Calculated properties

Task: estimate the ωB97M-V/SMD//B3LYP-D4 result for the aqueous cleavage of the Si-Si bond of SiH2(OH)-SiF3 (a cluster model of silicon) by OH⁻ (3 further explicit waters, etchant at 1 mol/L, associative path) (remark: this method missed its lab check).
Answer: ΔG_PC relative to isolated reactants (T = 25 °C) -115.9 kJ/mol

Q: What does r²SCAN-D4/SMD//B3LYP-D4 give for the oxidation of Si(OH)3-SiH3 (a cluster analogue of silicon) at its Si-Si linkage by H2O2 plus HCl in aqueous media (3 extra waters included explicitly, relative to the preassociated etchant at 1 M, multistep oxidation path) (remark: this method missed its lab check)?
A: The ΔG_PC relative to isolated reactants (T = 25 °C) is -536.8 kJ/mol.

Q: What does ωB97M-V/SMD//B3LYP-D4 give for the aqueous-phase reaction of H3PO4, aided by H3O⁺, with the silicon nitride model compound Si(NH2)3-NHSiH3 to break the Si–N bond (associative route in 1 M pre-associated etchant with 3 extra explicit solvent waters) (remark: this method missed its lab check)?
A: The ΔG_PC relative to isolated reactants (T = 25 °C) is -127.9 kJ/mol.

Q: What does LC-ωPBE-D3(BJ)/SMD//B3LYP-D4 give for the aqueous cleavage of the Si-H bond of SiH3-H by OH⁻ (3 further explicit waters, etchant at 1 mol/L, associative path) (remark: this method missed its lab check)?
A: The ΔG_PC relative to isolated reactants (T = 25 °C) is -63.1 kJ/mol.

Task: estimate the ωB97M-V/SMD//B3LYP-D4 result for aqueous ring-opening hydrolysis of Si(NH2)2NH(SiH2NH) (a cluster representing silicon nitride) via H3PO4-assisted Si–N cleavage at Si(NH2)2-NH (with 3 extra explicit water molecules and 1 M etchant, via an associative route) (remark: this method missed its lab check).
Answer: ΔG_PC relative to isolated reactants (T = 25 °C) -152.4 kJ/mol

Q: What does LC-ωPBE-D3(BJ)/SMD//B3LYP-D4 give for the aqueous cleavage of the Si-Ge bond of Si(OSiH3)3-GeH3 (a cluster model of SiGe under its native oxide) by OH⁻ (3 further explicit waters, etchant at 1 mol/L, associative path) (remark: this method missed its lab check)?
A: The ΔG_PC relative to isolated reactants (T = 25 °C) is -108.1 kJ/mol.

Task: estimate the LC-ωPBE-D3(BJ)/SMD//B3LYP-D4 result for acid hydrolysis of the Si–N bond in the SiCN cluster model Si(NH2)3-N(CH3)2 by aqueous H3O⁺ (with 3 extra explicit water molecules and 1 M etchant, via an associative route) (remark: this method missed its lab check).
Answer: ΔG_PC relative to isolated reactants (T = 25 °C) -152.6 kJ/mol

Q: What does ωB97M-V/C-PCM//B3LYP-D4 give for the wet-etch step in which aqueous HF2⁻ breaks the Si-Ge bond of the SiGe cluster model SiH(GeH3)F-GeH3 (with 3 extra explicit water molecules and 1 M etchant, via an associative route) (remark: this method missed its lab check)?
A: The ΔG_PC relative to isolated reactants (T = 25 °C) is -91.9 kJ/mol.

Q: What does ωB97M-V/C-PCM//B3LYP-D4 give for the aqueous cleavage of the Si-C bond of Si(OH)3-C≡CH (a cluster model of a low-k film, as made or after a plasma) by HF2⁻ (with 3 extra explicit water molecules and 1 M etchant, via an associative route) (remark: this method missed its lab check)?
A: The ΔG_PC relative to isolated reactants (T = 25 °C) is -62.3 kJ/mol.

Task: estimate the LC-ωPBE-D3(BJ)/SMD//B3LYP-D4 result for the aqueous-phase reaction of the HF2⁻ anion with the cyclic silicon nitride cluster SiF2NH(SiH2NH)2 that breaks the Si–N bond of SiF2-NH (with 3 extra explicit water molecules and 1 M etchant, via an associative route) (remark: this method missed its lab check).
Answer: ΔG_PC relative to isolated reactants (T = 25 °C) -65.7 kJ/mol

Q: What does LC-ωPBE-D3(BJ)/SMD//B3LYP-D4 give for the aqueous cleavage of the Ga-As bond of Ga(OH)2(H2O)-AsH2 (a cluster model of GaAs) by H3PO4 (4 further explicit waters, etchant at 1 mol/L, a path on which the metal first binds the new group) (remark: this method missed its lab check; includes the metal's uptake of water; the metal may hold too few waters)?
A: The ΔG_PC relative to isolated reactants (T = 25 °C) is -20.1 kJ/mol.

Task: estimate the LC-ωPBE-D3(BJ)/SMD//B3LYP-D4 result for AcOOH oxidation in aqueous medium of the Ge–Si bond in a cluster mimicking SiGe beneath a native oxide film (Ge(OSiH3)2(SiH3)-SiH3) (with 3 extra water molecules treated explicitly, 1 mol L⁻¹ etchant, oxidation via a multistep mechanism) (remark: this method missed its lab check).
Answer: ΔG_PC relative to isolated reactants (T = 25 °C) -438.2 kJ/mol

Q: What does PBE0-D3(BJ)/SMD//B3LYP-D4 give for the aqueous cleavage of the Si-N bond of Si(OSiH3)2(NH2)-NHSiH3 (a cluster model of silicon oxynitride) by OH⁻ (3 further explicit waters, etchant at 1 mol/L, associative path) (remark: this method missed its lab check)?
A: The ΔG_PC relative to isolated reactants (T = 25 °C) is -17.4 kJ/mol.

Q: What does r²SCAN-D4/SMD//B3LYP-D4 give for the Si-N cleavage reaction in the SiN_x wet etch by aqueous HF (model cluster Si(NH2)(OH)2-NHSiH3) (with 3 extra explicit water molecules and 1 M etchant, via an associative route) (remark: this method missed its lab check)?
A: The ΔG_PC relative to isolated reactants (T = 25 °C) is -81.5 kJ/mol.

Task: estimate the ωB97M-V/SMD//B3LYP-D4 result for the wet-etch step in which aqueous HF2⁻ breaks the Si-Ge bond of the SiGe cluster model Si(GeH3)2(OH)-GeH3 (with 3 extra explicit water molecules and 1 M etchant, via an associative route) (remark: this method missed its lab check).
Answer: ΔG_PC relative to isolated reactants (T = 25 °C) -71.1 kJ/mol

Task: estimate the ωB97M-V/SMD//B3LYP-D4 result for the aqueous cleavage of the Si-F bond of Si(OSiH3)3-F (a cluster model of fluorinated SiO2) by water (helped by F⁻) (with 3 extra explicit water molecules and 1 M etchant, via an associative route) (remark: this method missed its lab check).
Answer: ΔG_PC relative to isolated reactants (T = 25 °C) 23.9 kJ/mol